Computed values

Al2 C2 Sr1 [P-3m1, no. 164] was studied in PET-OMat-S (machine-learned potential), where its arithmetic mean of the Voigt and Reuss shear moduli equals 94.40 GPa, its VRH Young's modulus equals 218.5 GPa, its C11 equals 246.8 GPa, its C12 equals 51.00 GPa, its C13 equals 37.79 GPa and its C33 equals 214.2 GPa.

Within MACE-MPA-0 (machine-learned potential), Al3 As2 In1 N2 [Cm, no. 8] is found to have an arithmetic mean of the Voigt and Reuss shear moduli of 31.57 GPa, a VRH Young's modulus of 84.21 GPa, a νH of 0.334, an empirical Vickers hardness estimate of 4.767 GPa, a polycrystalline P-wave velocity of 5.322 km s⁻¹ and a vt (polycrystal) of 2.658 km s⁻¹.

Within PET-OMat-S (machine-learned potential), Ga1 La4 P1 S2 [P2/m, no. 10] is found to have an arithmetic mean of the Voigt and Reuss shear moduli of 33.32 GPa, a VRH Young's modulus of 85.34 GPa, a νH of 0.281, a polycrystalline P-wave velocity of 4.477 km s⁻¹, a vt (polycrystal) of 2.472 km s⁻¹ and a Debye temperature from elastic constants of 271.9 K.

Cd5HgTe6 [P31m] was studied in SevenNet-l3i5 (machine-learned potential), where its arithmetic mean of the Voigt and Reuss shear moduli equals 11.25 GPa, its VRH Young's modulus equals 30.54 GPa, its highest phonon frequency at q = 0 for the cell used in the calculation equals 141.6 cm⁻¹, its ΔE_mix vs. P63mc CdTe and P63mc HgTe equals 2.963 meV/atom, its νH equals 0.357 and its polycrystalline P-wave velocity equals 2.960 km s⁻¹.

Ba1 Cl1 Pt1 Sr1 [P2₁/m, no. 11] was studied in MACE-MPA-0 (machine-learned potential), where its arithmetic mean of the Voigt and Reuss shear moduli equals 11.07 GPa, its VRH Young's modulus equals 28.85 GPa, its νH equals 0.302, its polycrystalline P-wave velocity equals 2.554 km s⁻¹, its vt (polycrystal) equals 1.359 km s⁻¹ and its Debye temperature from elastic constants equals 143.1 K.

Within GGA-PBEsol, aluminium antimonate [I-4, no. 82] is found to have an arithmetic mean of the Voigt and Reuss shear moduli of 11.98 GPa, a VRH Young's modulus of 29.22 GPa, a C11 of 42.81 GPa, a C12 of -6.58 GPa and a C13 of 13.35 GPa.

Within PET-OMat-S+D3(BJ) (machine-learned potential), Ca2SCl2 [R-3m] is found to have an arithmetic mean of the Voigt and Reuss shear moduli of 15.34 GPa, a VRH Young's modulus of 38.62 GPa, a C11 of 70.63 GPa, a C12 of 18.77 GPa, a C13 of 13.48 GPa and a C33 of 29.82 GPa.

Within PET-OMat-S (machine-learned potential), Ge4 Si3 Ta1 [Pm, no. 6] is found to have an arithmetic mean of the Voigt and Reuss shear moduli of 21.34 GPa, a VRH Young's modulus of 57.89 GPa, a νH of 0.357, a polycrystalline P-wave velocity of 4.398 km s⁻¹, a vt (polycrystal) of 2.076 km s⁻¹ and a Debye temperature from elastic constants of 243.5 K.